crystal	system	theory	distance from the Si atom to its nearest neighbour, Pb (charge -2) [Å]	displacement of the Si atom from the lattice site (charge -2) [Å]
B1 lead sulfide	Si_S defect	DD-RSH-CAM	2.84	0.00